Within PBE, Zn3S4 (space group Fd-3m) is found to have a ΔHf of -0.3 eV atom⁻¹.
Ta2B (space group I4/mcm) was studied in PBEsol, where its ΔHf equals -0.6 eV atom⁻¹.
Within PET-OMat-S (machine-learned potential), ordered Hf0.5Zr0.5Se2 (space group P-4m2) is found to have a ΔHf of -1.1 eV atom⁻¹.
Experimentally, PbTiO3 (macedonite, P4mm) has a formation enthalpy of -1198.7 kJ/mol, or -2.4847 eV/atom (298.15 K). Within r2SCAN, cubic lead(II) titanate (space group Pm-3m) (started as Pmmm) is found to have a ΔHf of -2.5 eV atom⁻¹.
Within SevenNet-l3i5 (machine-learned potential), PdCu2 (space group P-3m1) is found to have a ΔHf of -0.1 eV atom⁻¹.
Au2CuSn3 (space group Cm) was studied in LDA (remark: doubtful: it includes the strain energy of another functional's geometry), where its ΔHf equals -0.1 eV atom⁻¹.
Within PBE, TaO2 (tantalum(IV) oxide) (space group I4_1/a) is found to have a ΔHf of -2.6 eV atom⁻¹.
MoCuCo2 (space group P4/mmm) was studied in WC (remark: doubtful: it includes the strain energy of another functional's geometry), where its ΔHf equals 0.2 eV atom⁻¹.
Within RPBE, ZnGeN2 (zinc germanium dinitride) (space group P3m1) (remark: doubtful: it includes the strain energy of another functional's geometry) is found to have a ΔHf of 0.1 eV atom⁻¹.
In experiments on ZrO2 (baddeleyite, P21/c), the formation enthalpy is -1097.5 kJ/mol (298.15 K). cubic zirconium(IV) oxide was studied in PBE, where its ΔHf equals -3.4 eV atom⁻¹.
Within PBEsol, Cs2SrSnCl6 (space group P4/mmm) is found to have a ΔHf of -1.9 eV atom⁻¹.
Pt2NI (space group P-4m2) was studied in SCAN (remark: doubtful: it includes the strain energy of another functional's geometry), where its ΔHf equals 0.6 eV atom⁻¹.